| Crystal | Space group | Method | Remark | Net magnetic moment [μB/atom] |
|---|---|---|---|---|
| RbNb4O5F | P4/mmm | r²SCAN | - | 0.00 |
| YCoGa2 | Cmcm | r²SCAN | - | 0.00 |
| PbSrGeO5 | P-1 | r²SCAN | - | 0.00 |
| Dy4SrBaO8 | Pmc2_1 | PBE0 | 4f moments left out | 0.00 |